Simulation summary

compound & symmetry & system & method & result \\
\hline
NbVO$_5$ (niobium vanadium oxide) & C2/m, no. 12 & - & r2SCAN & density 4.53 g/cm³; energy above competing phases 87 meV/atom; cohesive energy 6.25 eV/atom \\
Hf-V-Cr compound Hf$_3$V$_8$Cr & P$\bar{4}$m2, no. 115 & - & r2SCAN & energy of formation 0.08 eV/atom \\
Ni2RhIn3 & Cmmm & (041) surface, no spin & r2SCAN & surface energy 1.28 J/m2 \\
Cu$_3$VO$_6$ (copper vanadium oxide) & P$\bar{1}$, no. 2 & - & r2SCAN & net moment 0.00 μB/atom \\
BiHg$_{3}$SeS$_{3}$Br & P6$_{3}$mc & - & an optimally tuned hybrid (PBE-based, with a spin-orbit correction) & calculated excess of the least direct gap over the band gap, by the optimally tuned hybrid 0.15 eV \\
B$_{12}$MnSi$_2$ & Pnma, no. 62 & - & r2SCAN & bulk modulus 175 GPa \\
GdIn2O4 & R-3m & - & r2SCAN & volume 14.9 Å³/atom \\
Cs-Mg-Mn-Bi compound CsMgMnBi$_2$ & P4$_2$/mmc, no. 131 & - & r2SCAN & net moment 0.80 μB/atom \\